Calculated properties

When LaY5Ir2O14 (#12) is calculated with SevenNet-0 (machine-learned potential), the volume is 13.4 Å³ per atom.